ZrN [#225], under uniaxial strain perpendicular to (110), in-plane lattice parameters fixed / RPBE (remark: not checked against measurements; in r2SCAN an instability sets in before the peak) / ideal strength under uniaxial strain (first maximum of the true stress) 43.4 GPa / ε_eng at peak tensile stress 27 %
SiC [F-43m], in uniaxial strain normal to (100), lateral lattice held / DFT (PBEsol) (remark: not checked against measurements; in r2SCAN an instability sets in before the peak) / ideal strength under uniaxial strain (first maximum of the true stress) 88.2 GPa / ε_eng at peak tensile stress 36 %